DFT results

Within r²SCAN, SiC in P63mc (6H polytype, in tension along [2-1-10], other stresses relaxed) is found to have a shortest Si-C distance (among the unstrained crystal's neighbours, at the highest stress) of 1.85 Å and a longest Si-C distance (among the unstrained crystal's neighbours, at the highest stress) of 2.21 Å.